First-principles data

PBEsol on HSE06 geometries gives In replacing Hf next to La replacing Hf in monoclinic hafnium oxide (P2_1/c) (charge -1, spin 1/2, about C1 symmetry, nucleus: Hf with 7 O at 2.03 to 2.31 Å, 2.16 Å from the atom with the most spin) (remark: this charge is never the stable one; the isotropic part lacks core polarization) an A_iso(¹⁷⁷Hf) of -3.87 MHz and a dipolar ¹⁷⁷Hf hyperfine coupling constant T (A∥ = a_iso + 2T) of 1.91 MHz.